Calculated properties

| crystal | symmetry | system | functional | remark | result |
|---|---|---|---|---|---|
| trigonal Ta₂TiSi₃C₆ | P3m1 | biaxially strained by +3% in the (112̄0) plane | DFT-r2SCAN | doubtful: the average over energy may be far from the value at the Fermi level itself, and can even change the other way | DOS within ~0.4 eV of E_F 0.292 states/eV per atom |
| monoclinic Sc₅SiSe₄S | C2/m | biaxially strained by -3% in the (001) plane | revTPSS | - | DOS within ~0.4 eV of E_F 0.224 states/eV per atom |
| trigonal Ti₄ZrSe₁₀ | P3̄m1 | - | DFT (LDA) | - | DOS within ~0.4 eV of E_F 0.397 states/eV per atom |
| hexagonal Nb₃SnTe₆ | P6₃22 | - | BEEF-vdW | - | DOS within ~0.4 eV of E_F 0.522 states/eV per atom |
| monoclinic Hf₃ZrRu₄ | C2/m | - | r²SCAN+D3(BJ)-ATM+SOC | - | DOS within ~0.4 eV of E_F 0.247 states/eV per atom |
| orthorhombic HfScRu | Pmmm | ε_[010] = +1.5%, uniaxial | rMS-RPBEl | - | DOS within ~0.4 eV of E_F 0.787 states/eV per atom |
| rhombohedral In₆AlP₃As₄ | R3m | pressurized to 3 GPa | DFT (LDA) | - | DOS within ~0.4 eV of E_F 0.435 states/eV per atom |
| orthorhombic PuIn₂ | Cmmm | under biaxial strain of +2.25% in the (100) plane, other dimensions fixed | optB86b-vdW | not the ground state | DOS within ~0.4 eV of E_F 2.535 states/eV per atom; maximum site-projected spin moment 5.249 μ_B |